With PBEsol+DMFT, we obtain for Ti2CrN3 [I4/mmm] a largest lasting moment of a d shell in the paramagnet of 1.799 μB and a largest instantaneous moment of a d shell of 2.392 μB.
Calculations on MnLi2SiTe4 [No. 121] (on the lattice of MgLi2SiTe4) with PBEsol+DMFT yield a largest lasting moment of a d shell in the paramagnet of 4.800 μB and a largest instantaneous moment of a d shell of 4.822 μB.
Calculations on SrRuCuZn [No. 160] with PBEsol+DMFT yield a largest lasting moment of a d shell in the paramagnet of 0.130 μB, a largest instantaneous moment of a d shell of 1.327 μB and a mass enhancement of the quasiparticles of 1.200.
With PBEsol+DMFT, we obtain for WIr2Co [No. 139] a largest lasting moment of a d shell in the paramagnet of 0.652 μB, a largest instantaneous moment of a d shell of 1.574 μB and a mass enhancement of the quasiparticles of 1.613.
With PBEsol+DMFT, we obtain for SrNiSe3 [No. 186] a largest lasting moment of a d shell in the paramagnet of 0.133 μB, a largest instantaneous moment of a d shell of 0.977 μB and a mass enhancement of the quasiparticles of 1.129.
With PBEsol+DMFT, we obtain for MnCu2Ga [No. 123] (remark: not the ground state) a largest lasting moment of a d shell in the paramagnet of 3.173 μB and a largest instantaneous moment of a d shell of 3.386 μB.
Calculations on BaVS3 [Pm-3m] (at 4 GPa) with PBEsol+DMFT yield a largest lasting moment of a d shell in the paramagnet of 0.405 μB, a largest instantaneous moment of a d shell of 1.838 μB and a mass enhancement of the quasiparticles of 1.341.
Calculations on TiMnFePt [No. 47] (+1.2% uniaxial strain along [001]) with PBEsol+DMFT yield a largest lasting moment of a d shell in the paramagnet of 3.215 μB and a largest instantaneous moment of a d shell of 3.448 μB.
With PBEsol+DMFT, we obtain for Ba2PdO2F2 [I4/mmm] a largest lasting moment of a d shell in the paramagnet of 0.054 μB, a largest instantaneous moment of a d shell of 0.828 μB and a mass enhancement of the quasiparticles of 1.113.
With PBEsol+DMFT, we obtain for TlAgMnSnI6 [No. 146] a largest lasting moment of a d shell in the paramagnet of 4.869 μB and a largest instantaneous moment of a d shell of 4.883 μB.
With PBEsol+DMFT, we obtain for WCrSi4C6 [No. 156] (+2.4% biaxial strain in the (0001) plane, other dimensions held) a largest lasting moment of a d shell in the paramagnet of 1.797 μB and a largest instantaneous moment of a d shell of 2.438 μB.
Calculations on IrCo3 [No. 12] with PBEsol+DMFT yield a largest lasting moment of a d shell in the paramagnet of 0.713 μB, a largest instantaneous moment of a d shell of 1.631 μB and a mass enhancement of the quasiparticles of 2.040.